crystal & case & functional & remark & C_Q (e²qQ/h) of ²H [MHz] & electric field gradient asymmetry parameter \\
\hline
a-Ga₂O₃ & H atom (neighbours Ga at 1.69 Å (which has 3 O), Ga at 1.87 Å (4 O); nearest O at 2.40 and 2.47 Å; H at 2.22 Å) at an O vacancy holding two H (charge 0; as two H on metals; the missing O was bonded to 3 Ga; nearest metals Ga at 1.6 Å, Ga at 1.8 Å, Ga at 2.7 Å, Ga at 2.8 Å and Ga at 3.4 Å) & LAK on r2SCAN geometries & such values missed their lab check, which had only other elements; a learned potential made the glass & 0.057 & 0.19 \\
low-density non-crystalline InGaZnO₄ (mass density 5.53 g/cm³) & H atom (neighbours Zn at 1.75 Å (which has 2 O), In at 1.80 Å (5 O); nearest O at 2.67 and 2.70 Å) at an O vacancy holding one H (charge -1; as H on metal; the missing O was bonded to 2 In, 1 Ga and 1 Zn; nearest metals Zn at 1.6 Å, In at 2.0 Å, In at 2.7 Å, Ga at 3.3 Å and Zn at 3.4 Å) & LAK on r2SCAN geometries & such values missed their lab check, which had only other elements; a learned potential made the glass; metals trap two of the electrons, and in HSE06 such forms are almost never as stable as charge +1; includes a lasting rearrangement of the glass & 0.061 & 0.32 \\
amorphous multicomponent oxide with In, Ga and Zn cations in a mole ratio of 5:1:6 & H atom (of a hydroxyl; nearest O at 0.966 and 2.38 Å; its O has In at 2.16 Å (which has 6 O), Zn at 2.16 Å (5 O), Zn at 2.18 Å (5 O)) at interstitial H (charge +1; as a hydroxyl; nearest metals Zn at 2.6 Å, Zn at 2.6 Å, In at 2.6 Å, Zn at 2.8 Å and Zn at 2.8 Å) & LAK on r2SCAN geometries & such values missed their lab check, which had only other elements; a learned potential made the glass; includes a lasting rearrangement of the glass & 0.303 & 0.04 \\
amorphous In-Ga-Zn oxide (In:Ga:Zn = 2:1:1) & H atom (of a hydroxyl; nearest O at 0.979 and 1.99 Å; its O has Zn at 2.05 Å (which has 4 O), In at 2.23 Å (6 O), In at 2.25 Å (6 O)) at interstitial H (charge -1; as a hydroxyl; nearest metals In at 2.6 Å, Zn at 2.6 Å, In at 2.6 Å, In at 2.6 Å and Zn at 2.7 Å) & HSE06 on r2SCAN geometries & such values missed their lab check, which had only other elements; a learned potential made the glass; it may ionize in a larger cell; metals trap two of the electrons, and in HSE06 such forms are almost never as stable as charge +1 & 0.251 & 0.04 \\